Computed values

Crystal	System	Functional	Charge on the Ga atom from Hirshfeld population analysis (HPA) [e]	Hirshfeld charge on the NH2 ligand [e]	Hirshfeld charge on each tert-butylamido ligand [e]
gaseous Ga(NH2)(NHtBu)2	name: amidobis(tert-butylamido)gallium	ωB97X-D3(BJ)	0.54	-0.20	-0.17